First-principles data

[r²SCAN] missing O atom with N added, near the boundary of amorphous HfO2 on amorphous SiO2, in the amorphous HfO2, 5.5 Å away from interface 1 (remark: one site in one model; the defect moves or rebonds away from this site; includes a wider rearrangement of the stack; an unsure charge correction; the same calculation in HSE06 missed its lab check): +4/0 CTL referenced to the VBM of amorphous HfO2 = 1.40 eV